r2SCAN+rVV10 predicts that the etch step (*N)(*O)2Si(OH) + H2O(g) → (*O)2Si(OH)2 + *NH (H2O breaking the Si-N back bond) on a-Si$_2$N$_2$O (1.7 NH$_2$ nm⁻², 3.4 OH nm⁻², 3.4 NH nm⁻²) (four-coordinate Si site, Si-O = 1.62/1.63/1.63 Å and Si-N = 1.71 Å in the initial state, 1.71 Å bond dissociates, 1.18 nm² periodic cell) (remark: its edge-sharing tetrahedra may be unusually reactive; one patch of a glass that a learned potential made; one site of one small amorphous model; the surface is metastable, as it has a lower form) has a change in outward dipole moment per cell from the initial surface to the adsorbed products of 0.21 e Å.

rev-vdW-DF2 gives the reaction C2H2* → 2 CH* on Si-terminated ZrSi2(021) (axes c < a < b) (remark: not checked against measurements) a ΔE$_r$ (each adsorbed species calculated separately) of -0.59 eV.

r2SCAN+rVV10 predicts that the reaction 1/2 F2(g) → F(surface) on rearranged form of bare C54-TiSi$_2$(001), after adsorbing 23.0 F per nm² (1.57 nm² supercell) (remark: not checked against measurements; a rebuilt layer, which a real surface needn't reach; r2SCAN+rVV10's magnetism here may be an artefact) has an integral reaction energy at this coverage, averaged from zero coverage of -4.32 eV and an average reaction energy from 15.3 per nm² to this coverage of -4.12 eV.

rev-vdW-DF2 predicts that the band of the O-H stretch of weakly hydrogen-bonded OH bonded to Si (the lower in wavenumber of 2 such; 2 modes per cell) at the reacting site before the step O-H* + HfCp(NMe2)3 → O-Hf(C5H5)(NMe2)2* + HNMe2 on α-cristobalite SiO2(101) with 4.9 single silanols per nm² (1.6 nm² cell) has an average interatomic distance in the bonds that stretch of 0.981 Å.